Simulation summary

| Compound | System | Functional | Remark | Result |
|---|---|---|---|---|
| one adsorbed Re atom on an W(110) substrate | unreacted adsorbed state | RPBE | the same calculation in r2SCAN+rVV10 missed its lab check | energy released on adsorbing a free atom from vacuum (positive if exothermic) 6.25 eV |
| Al(CH3CH(CH2)CH3)2Cp adsorbed on Al/Rh-terminated RhAl(110) | - | rev-vdW-DF2 | some starts fell apart, so it may be short-lived | shortest adsorbate-to-substrate Al–Rh bond distance 2.49 Å; shortest Al-Al bond length at the adsorbate/surface interface 2.82 Å; shortest adsorbate-to-substrate C–Al bond distance 2.17 Å; shortest adsorbate-to-substrate C–Rh bond distance 2.23 Å; length of the longest Al-C bond within the adsorbed species 2.43 Å; max. C-C bond length (adsorbate) 1.53 Å |
| β-Si3N4(0001) surface bearing 6.0 NH2 and 6.0 NH per nm², with adsorbed XeF2 | coverage 0.67 per nm², reacted: split into Xe (unbound), F (unbound) and F (on Si), 2 Xe-F bonds opened | r²SCAN+rVV10 | - | adsorption energy contribution from nonlocal vdW correlation -0.22 eV |
| cleavage of the Si-N bond in SiF3-NHSiH3 (a Si3N4 model cluster) by aqueous F⁻ | 1 further explicit water, etchant at 1 mol/L, associative path | r²SCAN-D4/SMD//B3LYP-D4 | this method missed its lab check; the change with temperature is unreliable; another path, with a much lower barrier, may be taken instead; with so few waters the separated reactants lie too high, so the etchant seems too reactive; ωB97M-V's Si-N barriers are far below those from measured etch rates | log10 of the Eyring rate constant per bond (s⁻¹) at 80 °C and 1 M etchant 3.7 |
| anatase TiO2 with 1 Sr for Ti and 2 interstitial H in 8 formula units | lowest arrangement found, stress-free | r²SCAN+rVV10 | this method missed its lab check; the rutile cell is partly reconstructed; these methods wrongly put other TiO2 phases below rutile | energy relative to rutile -64.0 meV per formula unit |
| a Si dangling bond (backed by three Si) with added H near the interface of Si2N2O on Si(001) | 1.0 Å into the Si from interface 2 | DFT (r2SCAN) | one site in one model; shallow levels aren't counted; a lower structure may be missing | charge state of lowest formation energy over the whole Si band gap 0.00 e |
| amorphous Ga-Zn oxide (Ga:Zn = 2:1) | Ga atom (neighbours O at 1.80, 1.82, 1.88 and 1.89 Å; nearest metal Ga at 2.98 Å; 4.26 Å from the defect) at an O vacancy (charge +1; the missing O was bonded to 3 Ga; nearest metals Ga at 1.6 Å, Ga at 1.9 Å, Ga at 2.2 Å, Zn at 3.4 Å and Ga at 3.5 Å) | DFT (r2SCAN) | not checked against measurements; a learned potential made the glass; this method's Ga and In couplings were 30 to 70% too small in two measured radicals; the isotropic part lacks core polarization; this form is never the stable one in HSE06 | isotropic component of the ⁶⁹Ga hyperfine coupling tensor 22.1 MHz; smallest-magnitude principal value of the ⁶⁹Ga hyperfine tensor 20.2 MHz; principal ⁶⁹Ga HFCC (middle in magnitude) 20.7 MHz; ⁶⁹Ga hyperfine tensor eigenvalue of greatest magnitude 25.3 MHz |
| gas-phase dissociative ionization e⁻ + SiMe2(OSiMe3) → SiMe(OSiMe3)⁺ + CH3 + 2 e⁻ | - | CCSD(T)//ωB97X-D3(BJ) | not checked against measurements | Eth (thermochemical, 0 K) 9.90 eV |
| SiBr4 adsorbed on Si-terminated Mo3Si(110) | - | rev-vdW-DF2 | this method missed its lab check on binding energies | Gibbs free energy change on adsorption (harmonic) at 200 °C and 10 Pa 0.61 eV; Gibbs free energy change on adsorption (harmonic) at 300 °C and 10 Pa 0.86 eV; Gibbs free energy change on adsorption (harmonic) at 400 °C and 10 Pa 1.11 eV |
| α-cristobalite SiO2(101) surface with 4.9 NH2 groups per nm² | surface N atom (bonded to H and Si, and to Si of the adsorbate; level with the adsorbate-free surface's top heavy atom) beside the adsorbed product of the step N-H* + SiMe3(NMe2) → N-SiMe3* + HNMe2, areal coverage of 0.61 per square nanometer | r²SCAN+rVV10 | one of several forms of this termination; the surface is metastable, as it has a lower form; the product may have lower forms | nitrogen–hydrogen bond length 1.02 Å; nitrogen–silicon bond length 1.70 Å; N–Si(ads) bond length 1.74 Å |
| gas-phase reaction TaCl2(OH)3 → TaCl(OH)3 + Cl | - | a collision-limit estimate on PBE0-D3(BJ) | not checked against measurements | log10 of the upper-bound first-order rate constant (s⁻¹) in the high-pressure limit at 200 °C -28.1; log10 of the upper-bound first-order rate constant (s⁻¹) in the high-pressure limit at 300 °C -20.1; log10 of the upper-bound first-order rate constant (s⁻¹) in the high-pressure limit at 400 °C -14.5 |
| SiHI* → SiH* + I* on the Si-terminated TaSi2(10-12) surface | - | RPBE//rev-vdW-DF2 | not checked against measurements; the surface itself rearranges | reaction energy E_rxn, non-interacting separate adsorbates -0.34 eV |